Simulation summary

| Compound | Symmetry | Case | Method | Remark | Calculated band gap [eV] |
|---|---|---|---|---|---|
| orthorhombic BaDy<sub>2</sub>CuO<sub>5</sub> | Pnma | - | revPBE+D3 | 4f levels left out | 0.88 |
| orthorhombic RbY(TeO<sub>3</sub>)<sub>2</sub> | Pnma | on the r2SCAN structure | TASK | - | 4.25 |